Zr2TiN(010) [Immm], 8.1 Å film / DFT-HSE06 / electron work function 3.2 eV
Ir3Rh(100) [I4/mmm], 9.5 Å film / HISS (remark: doubtful: it includes the strain energy of another functional's geometry) / surface energy σ 3.4 J/m²